Calculations on molybdenyl nitrate(100) surface (P21/c) (O-terminated, with ON beneath) with r2SCAN+rVV10 yield a tensile surface stress averaged over directions of -0.1 N/m.
With DFT (r2SCAN), we obtain for the (100) surface of ZrCrP (Pnma) (ending in Zr over Cr) a tensile surface stress averaged over directions of 1.4 N/m.
With DFT (r2SCAN), we obtain for Hf3NbO(110) surface (Pm-3m) (terminated by half a layer of Hf, with HfNbO beneath) a tensile surface stress averaged over directions of 2.2 N/m.
Calculations on Pd5InSe(100) surface (P4/mmm) (terminated by half a layer of Pd2In, with Pd3Se beneath) with DFT (r2SCAN) yield a tensile surface stress averaged over directions of 0.9 N/m.
Calculations on TiCuGa2(001) surface (P4/mmm) (terminated by half a layer of Ga, with TiCu beneath) with DFT (r2SCAN) yield a tensile surface stress averaged over directions of 0.1 N/m.
With DFT (r2SCAN), we obtain for monoclinic Ba2BiSbO6(31-1) surface (O-terminated, with O and O beneath) a tensile surface stress averaged over directions of 0.3 N/m.
With DFT (r2SCAN), we obtain for CuAuAl4(100) surface (P4/mmm) (terminated by half a layer of CuAl2, with AuAl2 beneath) a tensile surface stress averaged over directions of 0.4 N/m.
With r2SCAN+rVV10, we obtain for C24H24Cl6Cu2N4O8(01-1) surface (P-1) (Cl-terminated, with HCl, Cl, half a layer of C2H2, CH2 and H beneath) a tensile surface stress averaged over directions of 0.0 N/m.
With DFT (r2SCAN), we obtain for sigma-Nb2Al(001) surface (terminated by half a layer of Nb, with Nb6Al5 beneath) a tensile surface stress averaged over directions of 2.4 N/m.
With r2SCAN+rVV10, we obtain for KBiP2S7(110) surface (P21/c) (S-terminated, with S beneath) a tensile surface stress averaged over directions of 0.1 N/m.
Calculations on LaIr2Si(100) surface (Cmcm) (LaIr2Si-terminated, with LaIr2Si beneath) with DFT (r2SCAN) yield a tensile surface stress averaged over directions of 2.3 N/m.
Calculations on α-manganese molybdate(010) surface (terminated by 2 O (out of 6 O), with Mn, half a layer of Mo, 4 O (out of 6 O) and Mn2Mo2O4 beneath) with r2SCAN+U yield a tensile surface stress averaged over directions of 0.6 N/m.
With DFT (r2SCAN), we obtain for the (001) surface of Ta5Ni4P4 (I4/m) (ending in Ta5Ni4P4 over Ta5Ni4P4) a tensile surface stress averaged over directions of 3.2 N/m.
Calculations on Y2HfIr3(110) surface (P4/mmm) (Y2HfIr3-terminated, with Y2HfIr3 beneath) with DFT (r2SCAN) yield a tensile surface stress averaged over directions of 4.6 N/m.
With DFT (r2SCAN), we obtain for the (100) surface of NbIrGe (Pnma) (ending in Nb over Ir) a tensile surface stress averaged over directions of 0.7 N/m.
With r2SCAN+rVV10, we obtain for 1T-palladium ditelluride(10-10) surface (Te-terminated, with Pd beneath) a tensile surface stress averaged over directions of 1.9 N/m.
Calculations on NbCo2B(011) surface (P21/c) (Co-terminated, with B beneath) with DFT (r2SCAN) yield a tensile surface stress averaged over directions of 2.4 N/m.
With DFT (r2SCAN), we obtain for Eu2BiS4(101) surface (Pnma) (S-terminated, with Bi and Eu beneath) a tensile surface stress averaged over directions of 0.6 N/m.
Calculations on the (110) surface of V6PtGa (Pm-3) (ending in half a plane of V over 2 V and PtGa) with DFT (r2SCAN) yield a tensile surface stress averaged over directions of 0.4 N/m.
With DFT (r2SCAN), we obtain for Ag2AlF6(001) surface (P21/c) (Ag-terminated, with F beneath) a tensile surface stress averaged over directions of -0.2 N/m.
With r2SCAN+rVV10, we obtain for CsScCl3(10-10) surface (P63/mmc) (CsCl-terminated, with 2 Cl beneath) a tensile surface stress averaged over directions of 0.0 N/m.
Calculations on the (100) surface of Y6RuRh5 (Cmmm) (ending in Y6RuRh5 over Y6RuRh5) with DFT (r2SCAN) yield a tensile surface stress averaged over directions of 2.2 N/m.
Calculations on TiFe2Pt(111) surface (P4/mmm) (TiFe2Pt-terminated, with TiFe2Pt beneath) with DFT (r2SCAN) yield a tensile surface stress averaged over directions of 2.5 N/m.
Calculations on MgIr2O6(001) surface (P42/mnm) (terminated by half a layer of MgO2, with IrO2 beneath) with DFT (r2SCAN) yield a tensile surface stress averaged over directions of 1.5 N/m.
With DFT (r2SCAN), we obtain for Ni3Pt(110) surface (Pmmm) (Ni3Pt-terminated, with Ni3Pt beneath) a tensile surface stress averaged over directions of 2.3 N/m.
Calculations on CaIr2O6(100) surface (Pnma) (terminated by 2 O, with O beneath) with DFT (r2SCAN) yield a tensile surface stress averaged over directions of 0.4 N/m.
Calculations on the (111) surface of Co21Ge2B6 (Fm-3m) (ending in 3 Co over 3 Co and 3 B) with DFT (r2SCAN) yield a tensile surface stress averaged over directions of 1.5 N/m.
With DFT (r2SCAN), we obtain for YSbF8(101) surface (P21/m) (terminated by 2 F, with 2 F and F beneath) a tensile surface stress averaged over directions of 0.2 N/m.
Calculations on KNbPdTe3(100) surface (P21/m) (K-terminated, with Te beneath) with r2SCAN+rVV10 yield a tensile surface stress averaged over directions of -0.1 N/m.
Calculations on MgZn2S3(100) surface (Imm2) (MgZn2S3-terminated, with MgZn2S3 beneath) with DFT (r2SCAN) yield a tensile surface stress averaged over directions of 0.2 N/m.
With r2SCAN+rVV10, we obtain for the (111) surface of rock-salt YSb (Fm-3m) (ending in half a plane of Y over Sb) a tensile surface stress averaged over directions of -0.7 N/m.
With r2SCAN+rVV10, we obtain for germanium diselenide(110) surface (Ibam) (Se-terminated, with Se and 2 Ge beneath) a tensile surface stress averaged over directions of -0.1 N/m.